DFT results

r2SCAN meta-GGA gives monoclinic lithium thulium copper oxide (Li2TmCuO4) (#12) (remark: 4f moments left out) a net magnetic moment μ of 0.0 Bohr magnetons per atom.

r²SCAN+rVV10 predicts that orthorhombic potassium gold selenide (KAuSe) (#67) has a net magnetic moment μ of 0.0 Bohr magnetons per atom.

r²SCAN+rVV10 predicts that Pb3Sb2Te6 (C2/m) has a net magnetic moment μ of 0.0 Bohr magnetons per atom.

r2SCAN meta-GGA predicts that RbSnCl2F (Cm) has a net magnetic moment μ of 0.0 Bohr magnetons per atom.